RbNaMgO2 (C2/c), at 20 GPa by DFT-LDA => volume 12.4 Å³ per atom